Crystal	Space group	Case	Method	Remark	Result
ScAg3O3	P-1	-	DFT (r2SCAN)	the magnetic order is undecided	net magnetic moment 0.01 μB per atom
Al2Ga2AuCu(100)	P4mm	-	DFT (r2SCAN)	-	surface energy 1.20 J/m²
AlCo2Hf2	P4/mbm	element: H	DFT (r2SCAN)	-	mean binding energy of H in the voids 0.38 eV; swelling on filling with H 3.8 %; H atoms taken up per formula unit 1; energy above rivals once filled with H 151 meV per atom; volume that each H atom adds 3.1 Å³
Fe2CrP3	Pnma	-	DFT (r2SCAN)	-	theoretical band gap 0.00 eV
Fe2Y2O5F2	I41/amd	-	DFT (r2SCAN)	-	bulk modulus 171 GPa
MoMgLiN3	Cc	-	hybrid DFT (HSE06)	-	theoretical least direct gap 3.32 eV
In2NiTe4	P-3m1	-	hybrid DFT (HSE06)	-	theoretical least direct gap 1.26 eV
Ru2MnTiSi2	P-3m1	-	DFT (PBEsol)	-	formation energy -0.73 eV per atom